{"formula": "TiPd7", "sg": "#225", "case": "-1.5% biaxial strain in the (001) plane", "xc": "EAM (force field)", "lowest optical phonon at the zone centre (negative if imaginary) [cm⁻¹]": 70.60}
{"formula": "Cs2Sr2BiAs", "sg": "#99", "xc": "r2SCAN", "volume [Å³/atom]": 46.0}